Simulation summary

When NaMnRuBr6 [P312] is calculated with r2SCAN+U+rVV10, the energy of formation is -0.97 eV/atom.
When triclinic PNH₂Br₃ [P1] is calculated with r2SCAN+D4, the energy of formation is -0.29 eV/atom.
We ran r2SCAN+D4 on (H3O)IO3 [R3c] and found that its energy of formation is -0.71 eV/atom.
When monoclinic lanthanum(III) iodide (LaI₃) [P2₁/m] is calculated with r2SCAN, the energy of formation is -1.76 eV/atom. In experiments on LaI3 (Cmcm), the formation enthalpy is -167.4 kcal/mol (298 K).